{"compound": "ordered InP₀.₇₅Sb₀.₂₅", "space_group": "R3m, No. 160", "method": "rev-vdW-DF2", "second-order elastic constant C44 [GPa]": 21.50, "Poisson's ratio (Voigt–Reuss–Hill average)": 0.302, "hardness (Vickers, empirical estimate) [GPa]": 3.596, "polycrystalline P-wave velocity [km/s]": 4.156, "S-wave velocity of the polycrystalline material [km/s]": 2.214, "elastic Debye temperature θ_D [K]": 240.3}
{"compound": "Pb₃FeNb₂O₉", "space_group": "P3̄m1, No. 164", "method": "PBEsol", "cell volume per atom [Å³/atom]": 13}
{"compound": "ordered Mo₀.₅W₀.₅Ni₄", "space_group": "P4/m, No. 83", "method": "LDA", "remark": "doubtful: it includes the strain energy of another functional's geometry", "formation energy from the elements [eV/atom]": -0.1}
{"compound": "WPd₄", "space_group": "I4/m, No. 87", "method": "r2SCAN+rVV10", "mean density of states in a window of roughly ±0.2 eV centred on E_F [states/eV per atom]": 0.701}